First-principles data

When the (110) surface of Hf5MoFe4 (space group P4/mmm) (6.6 Å film) is calculated with hybrid DFT (HSE06), the workfunction is 4.48 eV.